| compound | symmetry | system | functional | ΔE vs. the undeformed cell [meV/atom] | axial stress under uniaxial loading (tensile positive) [GPa] |
|---|---|---|---|---|---|
| MgCd3SeTe3 | Pmm2 | +2% uniaxial strain along [010], other dimensions held | DFT-PBEsol | 2.644 | 1.302 |